DFT results

1. 4H-SiC [P63mc, #186], Rh incorporated on the Si sublattice (Rh_Si), most favourable atomic arrangement for each defect charge: HSE06 (remark: not checked against measurements) defect level E(0/-1) − Ev, hydrostatic strain with ΔV/V₀ = -1.5% 2.228 eV, defect level E(0/-1) − Ev, hydrostatic strain with ΔV/V₀ = +1.5% 2.177 eV, defect level E(0/-1) − Ev, (001) biaxial strain of -2% 2.246 eV, defect level E(0/-1) − Ev, (001) biaxial strain of +2% 1.946 eV, thermodynamic transition level (0/-1) relative to the valence band maximum, uniaxial stress along [100] giving -1% strain, energetically preferred orientation 2.122 eV, thermodynamic transition level (0/-1) relative to the valence band maximum, uniaxial stress along [100] giving +1% strain, energetically preferred orientation 2.097 eV